First-principles data

r2SCAN meta-GGA gives a (107)-oriented Ti3Cu4 surface (I4/mmm) a specific surface energy of 2.2 J m⁻².
r2SCAN meta-GGA gives a (401)-oriented V2Ga5 surface (P4/mbm) a specific surface energy of 1.6 J m⁻².
r2SCAN meta-GGA predicts that the (100) surface of Ti4O (Pm-3m) has a specific surface energy of 1.8 J m⁻².
DFT (PBEsol) predicts that a (310)-oriented V5GeSi2 surface (I4/mcm) has a specific surface energy of 2.6 J m⁻².
r2SCAN meta-GGA gives a (121)-oriented orthorhombic perovskite LaTmO3 surface a specific surface energy of 1.2 J m⁻².
r2SCAN meta-GGA gives the (001) surface of CsSCN (caesium thiocyanate) (Pnma) a specific surface energy of 0.1 J m⁻².
r2SCAN meta-GGA predicts that a (10-1)-oriented Cu10Cd3Zn2Sn5S20 surface (C2) has a specific surface energy of 0.6 J m⁻².
r2SCAN meta-GGA predicts that a (01-2)-oriented Zn8Ge4Si4AsP15 surface (P1) has a specific surface energy of 0.9 J m⁻².
optB86b-vdW gives a (20-1)-oriented SnGe2As3 surface (C2/m) a specific surface energy of 0.2 J m⁻².
r2SCAN meta-GGA predicts that the (11-20) surface of Hf6NiSb2 (P-62m) (no spin) has a specific surface energy of 1.8 J m⁻².
r2SCAN meta-GGA gives a (10-11)-oriented Mn2Ru3Ga4 surface (P-3m1) (remark: perhaps lowered by a distortion) a specific surface energy of 1.3 J m⁻².
r2SCAN+rVV10 predicts that the (11-23) surface of Cd4ZnTe5 (R3m) has a specific surface energy of 0.4 J m⁻².
r2SCAN meta-GGA gives a (0001)-oriented HfTa3C2 surface (P-3m1) a specific surface energy of 2.7 J m⁻².
r2SCAN+rVV10 gives a (112)-oriented Mg3Hg12WS16 surface (I-43m) a specific surface energy of 0.3 J m⁻².
r2SCAN meta-GGA predicts that the (10-12) surface of breithauptite (nickel monoantimonide) (P63/mmc) (ISPIN = 1) has a specific surface energy of 1.0 J m⁻².
r2SCAN meta-GGA predicts that a (310)-oriented alpha-copper divanadate surface (remark: perhaps lowered by a distortion) has a specific surface energy of 0.6 J m⁻².
r2SCAN meta-GGA predicts that a (001)-oriented Pd3Pt2 surface (I4/mmm) has a specific surface energy of 1.8 J m⁻².
r2SCAN meta-GGA predicts that a (100)-oriented anti-bixbyite trizinc dinitride surface has a specific surface energy of 1.2 J m⁻².
r2SCAN+rVV10 gives a (010)-oriented Sb4O(NO3)(PO4)3 surface (Cm) a specific surface energy of 2.1 J m⁻².
r2SCAN meta-GGA predicts that a (110)-oriented Ge3P4 surface (P-43m) has a specific surface energy of 0.8 J m⁻².
r2SCAN meta-GGA gives the (110) surface of Zn3As2O6 (zinc orthoarsenite) (Pbam) (remark: perhaps lowered by a distortion) a specific surface energy of 0.6 J m⁻².
r2SCAN+rVV10 gives a (113)-oriented Pd7Se2 surface (P21/c) a specific surface energy of 1.3 J m⁻².
r2SCAN meta-GGA predicts that a (001)-oriented La2Ni9Sb surface (Cmmm) has a specific surface energy of 1.4 J m⁻².
r2SCAN+rVV10 gives a (010)-oriented Ag2HgGeTe3S surface (Cm) a specific surface energy of 0.4 J m⁻².